- Zn4OS3 (space group P-43m), electrons: HSE06 with spin–orbit coupling highest power factor over relaxation time (300 K) 1.9 ×10¹⁰ W/(m K² s), highest power factor over relaxation time (600 K) 5.2 ×10¹⁰ W/(m K² s), highest power factor over relaxation time (900 K) 9.9 ×10¹⁰ W/(m K² s)
- rhombohedral thallous oxide (space group R-3m, #166), free holes: r²SCAN with spin–orbit coupling (remark: The undoped crystal's own electrons and holes change the coefficient by 10 μV/K or more up to 10¹⁸ per cm³ at 600 K and up to 10¹⁹ at 900 K, and the second set's often at heavier doping and lower temperature too. Those values, of which some even have their sign reversed, hang on the gap, and on giving electrons and holes the same relaxation time. r2SCAN usually makes a gap too narrow. HSE06 gives these bands a gap of 0.89 eV) highest power factor over relaxation time (300 K) 59 ×10¹⁰ W/(m K² s), highest power factor over relaxation time (600 K) 110 ×10¹⁰ W/(m K² s), highest power factor over relaxation time (900 K) 160 ×10¹⁰ W/(m K² s)